Simulation summary

formula  space group  system  theory  remark  result
h-BN  P63/mmc  O on N's site next to Si on B's site, at the measured lattice, charge +1, spin 1/2, about Cs symmetry, nucleus: N with 2 B at 1.43 to 1.44 Å and 1 Si at 1.68 Å, 1.68 Å from the atom with the most spin, mean of 2 alike  r2SCAN on HSE06 geometries  in a test radical the isotropic part was over 25% off the all-electron value  isotropic hyperfine parameter A<sub>iso</sub> of ¹⁴N 20.0 MHz; ¹⁴N dipolar HFCC A<sub>dip</sub> (A∥ = A<sub>iso</sub> + 2A_dip) 3.83 MHz
wurtzite gallium mononitride  -  vacant gallium site next to a manganese-for-gallium substitution, charge +2, spin 5/2, about Cs symmetry, nucleus: N with 3 Ga at 1.93 to 1.94 Å, 5.13 Å from the atom with the most spin  r2SCAN on HSE06 geometries  a state with opposed spins is lower; the ground state is unsure; in a test radical the isotropic part was over 25% off the all-electron value  isotropic hyperfine parameter A<sub>iso</sub> of ¹⁴N 12.1 MHz; ¹⁴N dipolar HFCC A<sub>dip</sub> (A∥ = A<sub>iso</sub> + 2A_dip) 7.70 MHz
wurtzite AlN  P63mc  Sc on Al's site next to a vacancy of N, charge +2, spin 1/2, about Cs symmetry, nucleus: N with 4 Al at 1.84 to 1.92 Å, 3.65 Å from the atom with the most spin, mean of 2 alike  DD-PBE0 on HSE06 geometries  -  isotropic hyperfine parameter A<sub>iso</sub> of ¹⁴N 6.95 MHz; ¹⁴N dipolar HFCC A<sub>dip</sub> (A∥ = A<sub>iso</sub> + 2A_dip) 2.09 MHz; ¹⁴N quadrupole coupling constant e²qQ/h 0.48 MHz; Voronoi spin population of the atom 0.039 electrons